Simulation summary

1. LiAuO in C2/c, at 2.5 GPa: DFT-HSE06 calculated smallest direct gap 1.407 eV
2. SiC in P3m1: DFT-PBE calculated smallest direct gap 2.854 eV; vs observed: SiC (3C, F-43m): smallest direct gap 6.0 eV (298 K)
3. CuLiS₂ in Pnnm: DFT-HSE06 calculated smallest direct gap 1.760 eV
4. HfPtSSe3, sheet: DFT-HSE06 calculated smallest direct gap 1.487 eV
5. AlAsO₃ in R3m, at 4.5 GPa: HSE06@PBE calculated smallest direct gap 5.677 eV
6. N₂STi₂ in Cmc2₁, at 4 GPa: DFT-HSE06 calculated smallest direct gap 2.719 eV
7. RbKNb2O6 in P4/mmm, -1.6% uniaxial strain along [001]: B3LYP calculated smallest direct gap 3.193 eV
8. GeSiO4 in C2, +2.4% uniaxial strain along [100]: HSE06@PBE calculated smallest direct gap 5.535 eV